Calculated properties

[RPBE//rev-vdW-DF2] adsorbed SiH3CH3 on the Si-terminated (111) surface of NiSi2 at a preadsorbed Si coverage of 15.6 atoms nm⁻², 1.15 nm² cell (remark: the same calculation in rev-vdW-DF2 missed its lab check on clean surfaces): adsorption energy E_ads (negative = bound) = 0.15 eV, shift in adsorption energy vs. the clean surface (positive if weaker) = 0.01 eV
[RPBE at r2SCAN's lattice] InP, Si on the In site next to a P vacancy (Si_In–V_P), charge +1, Cs symmetry: average distance between the defect Si and its 3 neighbouring P atoms in a supercell of 64 lattice sites sampled at a single k-point = 2.282 angstrom
[LAK on r2SCAN geometries] amorphous In-Ga-Zn oxide (In:Ga:Zn = 1:2:1), O atom (neighbours Ga at 1.94 Å (which has 5 O), Ga at 1.98 Å (5 O), Zn at 1.99 Å (4 O), Zn at 2.48 Å (4 O); 2.53 Å from the defect) at an O vacancy (charge 0; the missing O was bonded to 1 In and 2 Zn; nearest metals Zn at 1.6 Å, In at 1.6 Å, Zn at 1.9 Å, Ga at 3.4 Å and Ga at 3.6 Å) (remark: such values missed their lab check; a learned potential made the glass): ¹⁷O quadrupolar coupling constant C_Q = 5.06 MHz, asymmetry parameter η of the electric field gradient tensor = 0.43
[r2SCAN+rVV10] amorphous Y2Si2O7, one Kr atom, at one cell's bottleneck, in a ring of 4 Y, 1 Si and 5 O atoms, centred 1.51 Å from the nearest atom of the undisturbed glass, closest contact Kr to O 2.53 Å, at the transition state (remark: a learned potential made the glass; bonds of the glass change; counted from a lower form of the glass; a lower path may be missing): net Bader charge of the krypton atom = 0.02 e, largest shift in position of a host atom = 2.02 angstrom, glass-network distortion energy ΔE_dist = 3.22 eV
[HSE06 ΔSCF on r2SCAN+rVV10 geometries] aminated m-HfO2(001) (3.8 μ-NH2 nm⁻², 3.8 μ-OH nm⁻²), B atom (bonded to 3 Cl, and to O of the surface) of intact adsorbed BCl3, coverage 0.95 per nm² (remark: its lab check passed, but had no case like this; the surface is metastable, as it has a lower form): E_B(B 1s) (adsorbate-free surface E_vac = 0, calibrated to one experimental line) = 197.24 eV
[r2SCAN] Al on Ga's site near the interface of pseudomorphic Al0.25Ga0.75N on GaN(0001), 6.2 Å into the GaN from interface 1, the Ga face, (0001), of GaN against Al0.25Ga0.75N, at a site bonded to 4 N (remark: one site in one model; shallow levels aren't counted): stable charge from the valence band maximum to the conduction band minimum of GaN = 0.00 e
[transition-state theory on HSE06-D3(BJ)//r2SCAN+rVV10 with a CCSD(T) cluster correction] β-Si3N4(0001) slab with 6.0 NH2 and 6.0 NH surface sites per nm², reaction N-Ti(NH2)(NMe2)2* + NH3 → N-Ti(NH2)2(NMe2)* + HNMe2 (co-reactant's ligand exchange; following N-H* + Ti(NMe2)4 → N-Ti(NMe2)3* + HNMe2 and then N-Ti(NMe2)3* + NH3 → N-Ti(NH2)(NMe2)2* + HNMe2; the grafted Ti is bonded to one NH of the surface), 1.50 nm² cell (remark: r2SCAN+rVV10 missed its lab check on barriers): log10 of the rate constant (s⁻¹) for reaction from the adsorbed state at 300 °C = 3.7, log10 of the rate constant (s⁻¹) for reaction from the adsorbed state at 400 °C = 5.0
[HSE06 (partly with r2SCAN force constants) + T-matrix] GaN, Al on the Ga site (Al_Ga), neutral (remark: not checked against measurements): lowest phonon resonance frequency (sharp or broad resonance) in the scattering phase shifts = 7.5 THz
[r2SCAN] V at the (11-21)[1-100] symmetric tilt grain boundary in hcp Ru, substituting for Ru 3.2 Å from the boundary plane, one solute atom per 0.84 nm² (remark: this method missed its lab check): segregation energy ΔE_seg from a bulk Ru substitutional site (negative if bound) = -0.09 eV
[HSE06 on r2SCAN geometries] amorphous In-Zn-O with In:Zn = 2:1, H atom (neighbours In at 1.84 Å (which has 5 O), In at 1.96 Å (5 O); nearest O at 2.72 and 2.77 Å) at interstitial H (charge -1; as H on metal; nearest metals In at 1.8 Å, In at 2.0 Å, Zn at 2.9 Å, Zn at 3.1 Å and In at 3.4 Å) (remark: such values missed their lab check, which had only other elements; a learned potential made the glass; usually not the lowest form at this charge): ²H QCC (C_Q) = 0.069 MHz, asymmetry parameter η of the electric field gradient tensor = 0.07
[r2SCAN+rVV10] SiMe2(NMe2)2 adsorbed on bare TiN(111), ending in Ti, coverage 1.08 per nm², intact (remark: this method missed its lab check; the slab's magnetism is unchecked; the slab's magnetism is probably much exaggerated; at best metastable, as a reacted form is lower in r2SCAN+rVV10): adsorption energy (negative if bound) = -1.55 eV
[r2SCAN+rVV10] perovskite BaTiO3 with 4 Sn for Ti in 8 formula units, one quasi-random cell, stress-free, space group Cc, pseudocubic axes a ≤ b ≤ c (remark: this method missed its lab check): soft-mode dielectric strength normalised to the sum over all polar phonons (E ∥ b) = 0.15, fraction of the c-axis ionic permittivity due to the soft mode = 0.15
[r2SCAN] amorphous mixed oxide of indium, gallium and zinc in the atomic proportions 1:3:2, O atom (bonded to 1 In, 1 Ga and 1 Zn; 2.62 Å from the defect) at interstitial H (charge -1; as H on metal; nearest metals Ga at 1.8 Å, Zn at 1.8 Å, Zn at 2.8 Å, In at 2.9 Å and Ga at 3.1 Å) (remark: such values missed their lab check; a learned potential made the glass; usually not the lowest form at this charge): ¹⁷O quadrupolar coupling constant C_Q = 5.41 MHz, asymmetry parameter η of the electric field gradient tensor = 0.26
[r2SCAN+rVV10] α-quartz SiO2(0001) with 9.7 F per nm², after adsorption of 2.8 HF per nm², 1.44 nm² cell (remark: a rebuilt layer, which a real surface needn't reach): mean Bader charge of added H bonded to 1 O = 0.63 e, average H–O distance for added H with 1 bonded O neighbours = 0.969 angstrom
[transition-state theory on r2SCAN+rVV10] one Pb atom adsorbed on a monolayer of h-BN (remark: this method missed its lab check on barriers; only a scale, as the barrier is under 3 kT): single-path hopping rate in the most favorable direction at 400 °C = 1.1e+11 s⁻¹
[PBEsol on HSE06 geometries] rutile GeO2, W on the Ge site (W_Ge), charge +1, spin 1/2, about D2h symmetry, nucleus: O with 1 W at 1.92 Å and 2 Ge at 1.92 Å, 1.92 Å from the atom with the most spin, mean of 2 alike: isotropic ¹⁷O hyperfine constant A_iso = 1.53 MHz, uniaxial hyperfine constant b of the oxygen-17 nucleus (A∥ = a + 2b) = 1.14 MHz, ¹⁷O nuclear quadrupole coupling e²Qq/h = 4.52 MHz, Voronoi atomic spin population ρ = 0.000 electrons
[PBEsol on r2SCAN geometries] an extra P atom in amorphous ZrB2, relaxed from the largest voids, mean over sites (remark: not checked against measurements; a learned potential made the glass): solution energy relative to bulk P = -0.30 eV
[transition-state theory on RPBE//r2SCAN+rVV10] bare Ag(111), reaction ZnEt2 → ZnEt* + Et* (dissociative adsorption), 1.15 nm² cell (remark: r2SCAN+rVV10 missed its lab check on barriers): log10 of the gas-surface reaction rate in s⁻¹ per free site at a reactant gas pressure of 1 Torr and 200 °C = -8.2, log10 of the gas-surface reaction rate in s⁻¹ per free site at a reactant gas pressure of 1 Torr and 300 °C = -6.6, log10 of the gas-surface reaction rate in s⁻¹ per free site at a reactant gas pressure of 1 Torr and 400 °C = -5.4
[transition-state theory with Eckart tunneling on PBE0-D3(BJ)//ωB97X-D3(BJ)] the gas-phase abstraction Si(CH3)4 + NH2 → Si(CH2)(CH3)3 + NH3: log10 of the high-pressure-limit rate constant (cm³ molecule⁻¹ s⁻¹) at 100 °C = -14.3, log10 of the high-pressure-limit rate constant (cm³ molecule⁻¹ s⁻¹) at 200 °C = -13.9, log10 of the high-pressure-limit rate constant (cm³ molecule⁻¹ s⁻¹) at 300 °C = -13.7, log10 of the high-pressure-limit rate constant (cm³ molecule⁻¹ s⁻¹) at 400 °C = -13.4
[ωB97M-V/C-PCM//B3LYP-D4] the aqueous oxidation of the Si-Si bond of SiF3-SiH2CH3 (a cluster model of carbon-doped silicon) by HO2⁻, 3 further explicit waters, etchant at 1 mol/L, multistep oxidation (remark: this method missed its lab check; the change with temperature is unreliable; another path, with a much lower barrier, may be taken instead): log10 of the reaction rate per bond in 1/s from the Eyring equation at 80 °C with 1 M etchant = 7.5
[r2SCAN + T-matrix and Boltzmann transport] AlSb in F-43m, W on Al's site, charge +1, 2 unpaired electrons, no free-carrier scattering, 1e20 defects/cm³ (remark: this method missed its lab check on dopants that give free carriers; the defect's scattering is probably a little low; leaves out scattering by the defect's spin or reorientation): LTC at 300 K with a 20 nm boundary MFP = 4.44 W m-1 K-1, LTC at 300 K with a 100 nm boundary MFP = 8.93 W m-1 K-1, LTC at 300 K with a 1000 nm boundary MFP = 15.0 W m-1 K-1
[HSE06 on r2SCAN geometries] amorphous In-Ga-Zn oxide (In:Ga:Zn = 2:1:1), O atom (bonded to 3 In and 1 Ga; 3.41 Å from the defect) at interstitial H (charge -1; as H on metal; nearest metals In at 1.8 Å, In at 1.9 Å, Zn at 2.7 Å, Zn at 3.0 Å and In at 3.2 Å) (remark: such values missed their lab check; a learned potential made the glass; usually not the lowest form at this charge): ¹⁷O quadrupolar coupling constant C_Q = 2.00 MHz
[PBEsol on HSE06 geometries] monoclinic Ga2O3, F on the O site next to Fe on the Ga site (F_O–Fe_Ga), charge +1, spin 5/2, on the O site with 3 Ga at a mean 1.91 Å and the Ga site with 6 O at a mean 2.00 Å, about C1 symmetry, nucleus: Ga with 4 O at 1.83 to 1.86 Å, 3.35 Å from the atom with the most spin: C_Q(⁶⁹Ga) = 15.1 MHz, Voronoi atomic spin population ρ = 0.011 electrons
[HSE06+D3(BJ)] Cl substituting for the O of an O dangling bond backed by a single Hf, near the a-HfO2/monolayer MoS2 interface, 2.0 Å into the amorphous HfO2 from interface 1 (remark: one site in one model; shallow levels aren't counted): most stable charge state from VBM to CBM of ML MoS2 = 0.00 e
[HSE06 on r2SCAN geometries] heavily doped CdTe (F-43m) with 3.12% substitution of Te by P ([P] = 4.5×10²⁰ cm⁻³), periodic array of neutral dopants, at the undoped r2SCAN+rVV10 lattice, no spin-orbit coupling (remark: not checked against measurements): VBM position above E_F in the charged, jellium-compensated undoped cell with the same hole count = 0.133 eV
[HISS] Zn on Al's site near the interface of amorphous Al2O3 on amorphous InGaZnO4, 2.0 Å into the amorphous Al2O3 from interface 2, at a site bonded to 4 O (remark: one site in one model; a metastable level in HSE06; involves a charge at which the stack's own anions bond to each other; not converged with the cell's size; the same calculation in HSE06 missed its lab check): +1/0 trap level above the valence band edge of amorphous InGaZnO4 = 1.59 eV
[PBEsol on HSE06 geometries] MgO, B on the Mg site next to Na on the Mg site (B_Mg–Na_Mg), charge +1, spin 1/2, about C1 symmetry, nucleus: Mg with 6 O at 2.02 to 2.15 Å, 2.02 Å from the atom with the most spin (remark: the sign means little, as η is near 1): C_Q(²⁵Mg) = -4.59 MHz
[HSE06] Si on Mo's site in a stack of monoclinic HfO2(010) between Mo(110) electrodes, in the electrode's outer plane at interface 1, at a site bonded to 10 Mo + 1 O, 9.4×10¹³ per cm² (remark: one site in one model): Bader effective charge of the Si atom (negative = electrons gained) = -0.52 e
[HSE06] ZnO, N on the O site next to a Zn vacancy (N_O–V_Zn), net spin 1 μB at charge +2 and 2 μB at charge +1 (remark: one charge is never the lowest (negative U); the same atoms are lower as another defect; it has rearranged away from the named sites; from an extrapolated curve; such values missed their lab check): E_rel (q = +2, from the q = +1 geometry) = 2.11 eV, E_rel (q = +1, from the q = +2 geometry) = 3.05 eV
[r2SCAN+rVV10] hydroxylated α-Al2O3(1-102), with 4.1 terminal OH and 4.1 bridging OH per nm², etch step *Al + *OH + HF(g) → *Al-F + H2O(g) (HF turning OH into H2O), 1.22 nm² cell (remark: not checked against measurements; a better way to the gas may need less; no saddle was found): ΔE_overall (maximum of later-state minus earlier-state energy, incl. desorption) = 1.85 eV
[PBEsol] diffusion of the pair of substitutional Pd and a vacancy on Ni sites along the Σ5 (310)[001] symmetric tilt grain boundary in CsCl-type NiAl (remark: not checked against measurements; a path might leave an antisite behind; a lower path may exist): energy barrier to migration along [1-30] = 3.29 eV, lowest-direction migration energy relative to bulk = -0.71 eV, migration barrier in the easiest direction minus the bulk's, plus the segregation energy = -1.48 eV
[DD-r2SCAN] rutile TiO2 in P42/mnm, Co on Ti's site, net spin 3 μB at charge +2 and 2 μB at charge +1 (remark: the same atoms are lower as another defect; one charge is never the lowest (negative U); depends on the cell's size; such values missed their lab check): ħΩ (charge +2, +2/+1 configuration coordinate) = 25 meV, E_rel (q = +1, from the q = +2 geometry) = 1.10 eV, Huang–Rhys factor in charge state +1, starting from the geometry of charge state +2 = 34, ħΩ (charge +1, +2/+1 configuration coordinate) = 27 meV